Within LDA, Heusler InPd2Mn (+0.75% (001) biaxial strain) is found to have a volume of 15.2 Å³/atom.
NbTaMo4 (P3m1) was studied in PET-MAD-S 1.6 (machine-learned potential), where its bulk modulus equals 167 GPa.
ordered InP0.8As0.2 (I-4m2, No. 119) was studied in HSE, where its calculated band gap equals 1.15 eV.
Within vdW-DF2, L12 GaFe3 (+1% (001) biaxial strain) is found to have a magnetic moment of 1.74 μB/atom.
Within GGA-PBEsol, BAl2N3 (Cc, No. 9) ((100) biaxial strain, ε_∥ = +2%, ε_⊥ = 0) is found to have an energy relative to the unstrained cell of 12.79 meV/atom and a mean in-plane stress, positive in tension of 11.14 GPa.
Within GGA-PBEsol, TaWNb2C4 (P3m1) is found to have an elastic constant C33 of 788.8 GPa, an elastic constant C44 of 100.5 GPa, a Poisson's ratio (Hill average) of 0.291, a longitudinal speed of sound in a polycrystal of 6.828 km/s, a transverse speed of sound in a polycrystal of 3.705 km/s and an elastic Debye temperature of 552.7 K.
Zn5Mg2S7 (R3m, No. 160) (lattice fixed to that of Mg2Cd5S7) was studied in HSE, where its calculated band gap equals 2.64 eV.
Within GGA-PBEsol, CoMnLa2Si6 (Amm2, No. 38) (-1.5% (001) biaxial strain) (remark: without LO-TO splitting) is found to have a highest zone-center phonon of 408 cm-1.
Within r²SCAN, Ta2BaP2 (I4/mmm, No. 139) is found to have a resistivity from phonons at 300 K (in the basal plane) of 18.09 μΩ cm, a resistivity from phonons at 300 K (along c) of 73.71 μΩ cm, an electron-phonon coupling constant λ of 0.406 and an electrons' mean free path at 300 K of 8.208 nm.
Within DD-RSH-CAM, Zn4CaSeTe4 (Imm2, No. 44) is found to have a calculated smallest direct gap of 2.422 eV.
ordered Ba0.5Sr0.5ZnSn (P-3m1, No. 164) was studied in HSE12 (remark: without LO-TO splitting), where its highest zone-center phonon equals 184 cm-1.
Within GGA-PBEsol, Al2GaLuSe6 (R3m, No. 160) is found to have an elastic Debye temperature of 206.7 K.